{"formula": "platinum (Pt)", "case": "Vac_Pt⁰ center, 27-atom supercell, referenced to the pure elements", "xc": "PET-MAD-S 1.6 (machine-learned potential)", "formation energy [eV]": 0.60, "observed": "Pt (fcc, Fm-3m): vacancy formation energy = 1.49 eV (monovacancy, from analysis of self-diffusion data)"}
{"formula": "NiCr₂Se₄", "sg": "No. 227", "xc": "PET-OMat-S (machine-learned potential)", "formation energy [eV/atom]": -0.45}